With DD-PBE0 on r2SCAN geometries, we obtain for an interstitial Ni atom in low-density a-SiO2 (charge q = +1, EF − E_VBM = Eg/2, mean of the per-cell minimum-energy sites) (remark: not checked against measurements; the glass is a bond-switching model) an E_sol (ref. free Ni atom) of -2.11 eV.
With HSE06-D3(BJ)//r2SCAN+rVV10, we obtain for the etch step (*N)2SiF2 + CH3F(g) → (*N)SiF3 + *N(CH3) (CH3F breaking the Si-N back bond; once the site has reacted with 1 HF; the site also has a dative bond to *NH2) on β-phase Si3N4 (0001) surface functionalized with fluorine at 6.0 atoms/nm² and NH at 6.0 groups/nm² (periodic slab with a lateral area of 1.50 nm²) (remark: r2SCAN+rVV10 missed its lab check on barriers) a forward barrier from the adsorbed state of 2.72 eV, a barrier height relative to the separated reactants of 2.48 eV, an energy barrier for the reverse reaction of 2.12 eV and an Ea,overall (largest value of later-state energy minus earlier-state energy) of 2.72 eV.
With RPBE//rev-vdW-DF2, we obtain for SiH3SiH2SiH2 coadsorbed with a pre-existing acetylacetonate adlayer (1.9 acac per nm²) on a Ni/Si-terminated NiSi(111) slab (1.54 nm² cell, acac: acetylacetonate) (remark: the same calculation in rev-vdW-DF2 missed its lab check on clean surfaces) a ΔEf [SiH4(g)/H2(g) reference] of 0.19 eV.
Calculations on the reaction NH2(surface) + HCl(g) → Cl(surface) + NH3(g) on NH2/H-terminated GaN(10-10) (NH2 on every top Ga, H on every top N) with 6.1 NH2 nm⁻² exchanged for Cl (lateral cell area of 0.99 nm²) with rev-vdW-DF2//r2SCAN+rVV10 (remark: not checked against measurements) yield an average reaction energy from zero to this coverage of -0.85 eV and an average reaction energy from 4.1 per nm² to this coverage of -0.54 eV.
With HISS, we obtain for O interstitial near the SiO2/Si3N4 interface (1.5 Å inside a-Si3N4 from interface 2, Si coordination number 3 (q = +2) and 2 (q = -2)) (remark: one site in one model; a metastable level in HSE06; the defect moves or rebonds away from this site; its depth differs with its charge; the same calculation in HSE06 missed its lab check) a 0/-1 trap level above the valence band edge of amorphous Si3N4 of 3.22 eV and a -1/-2 trap level above the valence band edge of amorphous Si3N4 of 1.95 eV.
With r2SCAN on r2SCAN+rVV10 geometries, we obtain for a surface Al atom (bonded to 4 O, and to O of the adsorbate; 1.5 Å below the adsorbate-free surface's top heavy atom) beside intact adsorbed acetylacetone (enol) on hydroxylated α-Al2O3(0001), with 5.1 terminal OH and 5.1 bridging OH per nm² (coverage 0.73 per nm²) (remark: a bond of the surface opens) a ground-state q_Bader(Al) of 2.51 e and a q_Bader(Al) with the core hole (hole charge included) of 3.00 e.
With r2SCAN-D4//ωB97X-D3(BJ), we obtain for the gas-phase dissociative electron attachment e⁻ + Zr(SiMe3)(OMe)3 → Zr(OMe)3 + SiMe3⁻ (remark: not checked against measurements) a thermochemical onset at 0 K of 1.63 eV.
With r2SCAN on HSE06 geometries, we obtain for a sulfur–carbon defect pair (SN–CN) in c-boron nitride (charge +1, spin 1/2, about Cs symmetry, nucleus: B with 4 N at 1.56 to 1.58 Å, 3.97 Å from the atom with the most spin) a boron-11 quadrupole coupling constant (QCC) of 0.31 MHz and a N↑ − N↓ in the atom's Voronoi cell of 0.012 electrons.
Calculations on the aqueous oxidation of the Si-Si bond of Si(NH2)3-SiH3 (a cluster model of silicon-rich nitride) by HO2⁻ (extra explicit H2O: 3, etchant: 1 mol/L, reaction type: multistep oxidation) with r2SCAN-D4/SMD//B3LYP-D4 (remark: this method missed its lab check) yield a G_rel of the reactant complex (RC) at 25 °C, with the infinitely separated reactants set to zero of 10.7 kJ/mol, a ΔG‡(TS1) vs. separated reactants (Si–O formation, 25 °C) of 35.7 kJ/mol, a free energy of the adduct intermediate relative to the isolated reactants at 25 °C of 13.9 kJ/mol, a Gibbs free energy of TS2 (Si–O bond formation, Si–Si and O–O bond cleavage) relative to the separated reactants at 25 °C of -1.5 kJ/mol and a ΔG of the product complex vs. separated reactants (25 °C) of -540.7 kJ/mol.
With r2SCAN on r2SCAN+rVV10 geometries, we obtain for an N atom (in C12H30N4W; bonded to 2 C and W, and to Hf of the surface; N-C 1.47 Å, N-W 2.14 Å, N-surface Hf 2.43 Å) of reacted W(NtBu)2(NMe2)2 (turned into C12H31N4OW (with OH from the slab, on Hf and O)) on hydroxylated m-HfO2(-111) with terminal and bridging OH coverages of 2.3 and 2.3 nm⁻² (θ = 0.57 nm⁻²) (remark: other products may be lower) a ground-state q_Bader(N) of -1.24 e, a q_Bader(N) with the core hole (hole charge included) of -1.19 e and an extra electrons in the adsorbate's Bader volumes with the core hole relative to the ground state (overestimate of charge transfer) of 0.21.
Calculations on an indium-on-phosphorus antisite defect (InP) in indium monophosphide (charge +1, spin 3/2, about Td symmetry, nucleus: In with 4 In at 2.84 to 2.85 Å, part of the defect and with the most spin) with HSE06 yield a N↑ − N↓ in the atom's Voronoi cell of 0.929 electrons, a Ns↑ − Ns↓ in the atom's PAW sphere of 0.008 electrons, a local p-channel spin population (PAW-sphere projection) of 0.851 electrons and a Nd↑ − Nd↓ in the atom's PAW sphere of 0.030 electrons.
With ωB97M-V//ωB97X-D3(BJ), we obtain for gaseous RuO(CH3CH(CH3)O)F3 a ground-state multiplicity of 1.
Calculations on Sc at the Σ3 (112)[1-10] CTB in BCC Mo (boundary loaded with 1.37 solute atoms per nm²) with PBEsol (remark: the same calculation in r2SCAN missed its lab check; the solute's site lies off the boundary plane) yield a ΔE_seg of the lowest-energy segregation site vs. the most stable bulk Mo site (negative = favourable) of 0.04 eV.
Calculations on interstitial H near the interface of amorphous Al2O3 on monolayer MoS2 (5.7 Å into the amorphous Al2O3 from interface 2, bonded to 1 O at charge +1, bonded to 2 Al at charge -1) with HSE06+D3(BJ) (remark: one site in one model; one charge is only metastable; its depth differs with its charge; this method missed its lab check; includes rebonding) yield a total mass-weighted displacement, +1/0 of 4.8 amu^½ Å.
With LDA + Kubo-Greenwood on PBEsol geometries, we obtain for randomly placed Al vacancies in Sc2Al [P63/mmc] (5.9 per 100 lattice sites, or 18% of the Al sites, atoms at rest, averaged over directions) (remark: many defects may have changed form on relaxing) a residual (zero-temperature) resistivity of 176 micro-ohm cm and a ρ_res/c (c = defect concentration) of 30 μΩ cm per % of sites.
Calculations on an additional tin atom in the amorphous W50Si20N30 matrix (inserted into the largest voids, then relaxed, average over sites) with r2SCAN (remark: a learned potential made the glass) yield a Bader charge of Sn at its equilibrium site of 0.13 e, a Sn Bader volume at the local minimum of 18.5 Å³, a magnetic moment on Sn at its relaxed site of 0 Bohr magnetons and a nearest-neighbour distance from Sn at its equilibrium position of 2.65 Å.
Calculations on an N atom (in C2H6N; bonded to 2 C, and to 3 Ta of the surface) of reacted SiMe2(NMe2)2 (split into C4H12NSi (on Ta) and C2H6N (on Ta)) on bare θ-TaN(0001), ending in Ta (θ = 1.12 nm⁻²) with RPBE ΔSCF on r2SCAN+rVV10 geometries (remark: its lab check passed, but had no case like this; the surface is metastable, as it has a lower form; other products may be lower) yield an EB(N 1s) (EF = 0, calibrated to one experimental line) of 399.45 eV and a binding energy offset of the nitrogen 1s photoemission peak from the substrate's own peak of 1.43 eV.
Calculations on one impact of a neutral 25 eV F atom on (100)-oriented Si slab with a 2×1 reconstruction and every dimer atom singly terminated by F (at normal incidence onto a 0 K slab, aimed 0.1 Å from the highest Si, flight line 0.59 Å from F (height 1.5 Å above the top) and 0.10 Å from Si (at the top)) with r2SCAN+rVV10 on r2SCAN geometries (remark: not checked against measurements; one trajectory, not a mean) yield a residual energy change of the relaxed slab with the F and everything it emitted, at rest, versus the pristine slab and the isolated projectile of -3.90 eV.
Calculations on osmium at the aluminum position (OsAl) in aluminium nitride (charge 0, spin 1/2, about Cs symmetry, nucleus: Al with 4 N at 1.85 to 1.89 Å, 3.26 Å from the atom with the most spin, mean of 2 alike) with PBEsol on HSE06 geometries yield an aluminum-27 nuclear quadrupole coupling eQV_zz/h of -2.37 MHz and a N↑ − N↓ in the atom's Voronoi cell of 0.022 electrons.
With HISS, we obtain for a V_O–H complex near the m-HfO2(001)/a-SiO2 interface (d = 0.7 Å from interface 1 into m-HfO2) (remark: one site in one model; the passivant doesn't stay bonded at the defect; includes a wider rearrangement of the stack; its depth differs with its charge; the same calculation in HSE06 missed its lab check) a +3/+1 transition energy with respect to the valence-band top of monoclinic HfO2 of 3.84 eV.
Calculations on a shorted capacitor of tetragonal (P4mm) PbZr0.5Ti0.5O3 (001) between Ni(001) electrodes (16 cation planes thick, ending in (Zr,Ti)O2 below and PbO above, ordered alloy, fcc Ni strained to fit the film, single domain, polarized toward the top interface) with RPBE on r2SCAN+rVV10 geometries (remark: not checked against measurements) yield an out-of-plane electric field in the film (negative when opposite to the polarization) of -1.3 MV/cm.
With r2SCAN with semicore states, we obtain for an O atom (bonded to 3 Ga at 1.82 to 1.92 Å) (the lower in coupling of 2 such) in amorphous gallium zinc oxide with an atomic Ga:Zn ratio of 5:1 (defect-free, melt-quenched sample 4) (remark: such values missed their lab check; a learned potential made the glass) a ¹⁷O quadrupole coupling constant (C_Q) of 5.18 MHz.
Calculations on platinum at the zinc position (PtZn) in zinc monoxide (N↑ − N↓ equivalent to 2 μB at q = +2 and 1 μB at q = +1) with r2SCAN (remark: the spin is unsure; such values missed their lab check) yield a 1D effective phonon energy ħΩ, charge +2, +2/+1 CCD of 10 meV, a relaxation energy in charge state +1, from the equilibrium geometry of charge state +2 of 0.78 eV, a Huang–Rhys S of the final charge state +1 after a vertical transition at the geometry of charge state +2 of 39 and a 1D effective phonon energy ħΩ, charge +1, +2/+1 CCD of 16 meV.
Calculations on Ni on Ti's site in anatase TiO2 [I41/amd] (net spin 0 μB at charge 0 and 1 μB at charge -1) with r2SCAN (remark: the same atoms are lower as another defect; such values missed their lab check) yield a FWHM at 0 K of the luminescence from electron capture by a centre of charge 0 of 0.55 eV.
Calculations on a substitutional gold impurity (AuGe) in germanium (at the measured lattice, charge 0, spin 1/2, about Cs symmetry, nucleus: Ge with 3 Ge at 2.43 to 2.48 Å and 1 Au at 2.48 Å, with the most spin, mean of 2 alike) with PBEsol on HSE06 geometries (remark: sensitive to the k-mesh) yield a N↑ − N↓ in the atom's Voronoi cell of 0.103 electrons.
With HSE06 + a hydrogenic model with r2SCAN's band mass, we obtain for sulfur at the arsenic position (SAs) in Al2SbAs [No. 115] (ordered alloy) (remark: spin-orbit coupling matters here, and is left out; this method missed its lab check) a trap level Et − Ev (+/0) of 1.32 eV and a donor ionization energy (+/0) of 0.02 eV.
Calculations on O_i near the a-Al2O3/a-InGaZn4O7 interface (4.4 Å inside a-Al2O3 from interface 1, Al coordination number 3 (q = +2) and 4 (q = -2)) with HSE06 (remark: one site in one model; a metastable level; the defect moves or rebonds away from this site; this method missed its lab check) yield a 0/-1 trap level above the valence band edge of amorphous InGaZn4O7 of 2.31 eV, a (0/-1) charge transition level below the CBM of amorphous InGaZn4O7 of 0.17 eV, a 0/-1 trap level above the valence band edge of amorphous Al2O3 of 2.28 eV and a (0/-1) charge transition level below the CBM of amorphous Al2O3 of 3.16 eV.
With ωB97M-V//ωB97X-D3(BJ), we obtain for the prereaction complex for gas-phase formation of W(NH2)4Cl and HCl from W(NH2)3Cl2 and NH3 by protonolysis (S = 1/2) (remark: not checked against measurements; strong spin-orbit coupling is left out) a relative enthalpy ΔH at 298 K (isolated reactants taken as zero) of -68.1 kJ/mol.
Calculations on the transition state of the gas-phase protolysis V(N(CH3)2)4 + N2H4 → V(N(CH3)2)3(NH2NH) + HN(CH3)2 (doublet path) with ωB97X-D3(BJ) yield a V-N distance (breaking bond) of 2.12 Å, a MBO(V–N) for the breaking bond of 0.55, a H-N distance (breaking bond) of 1.36 Å, a MBO(H–N) for the breaking bond of 0.39, a V-N distance (forming bond) of 2.20 Å and a Mayer bond order (MBO) of the V–N bond being formed of 0.63.
With harmonic transition-state theory on r2SCAN+rVV10//rev-vdW-DF2, we obtain for the reaction Ru(CH2CHCH2)2(cod)* → Ru(cyclo[CCH2CH2CHCHCH2CH2CH])(CH2CHCH2)2* + H* on Ru(0001) precovered with 7.5 CO per nm² (1.59 nm² cell, cod: 1,5-cyclooctadiene) (remark: the same calculation in rev-vdW-DF2 missed its lab check on clean surfaces' barriers; the barrier may be too high, as the path starts above the reactants' lowest state; may be too fast, as any rise to the separated fragments isn't counted) a log10 k_fwd (s⁻¹) at 200 °C of -2.8, a log10 k_fwd (s⁻¹) at 300 °C of -0.1 and a log10 k_fwd (s⁻¹) at 400 °C of 1.9.
With r2SCAN, we obtain for a Ga atom (neighbours O at 1.88, 1.91, 1.96 and 2.21 Å; H at 1.56 Å; nearest metal Ga at 2.79 Å; 1.56 Å from the defect) at interstitial H (charge -1; as H on metal; nearest metals Ga at 1.6 Å, In at 2.1 Å, Ga at 3.0 Å, Ga at 3.1 Å and Ga at 3.4 Å) in amorphous indium gallium oxide with an atomic In:Ga ratio of 2:1 (remark: not checked against measurements; a learned potential made the glass; usually not the lowest form at this charge; without the cell's charged background, about 0.2 eV higher per unit of positive charge; with the core hole its sign may differ) a Ga 1s binding energy shift without final-state effects, relative to the Ga average in the defect-free film of -0.48 eV and a Ga 1s BE shift (initial state only, same atom, defective minus pristine) of -0.43 eV.
With HISS, we obtain for vanadium (V, which isn't a vacancy) on Si's site next to a vacancy of Si in 4H-SiC [P63mc] (on the hexagonal site of Si and the quasi-cubic site of Si, net spin 2 μB at charge -1 and 1 μB at charge -2) (remark: the spin is unsure; a lower electronic state was found; such barriers missed their lab check, and real ones can be far lower) a Marcus-theory energy barrier to electron capture, initial charge -1 of 0.18 eV.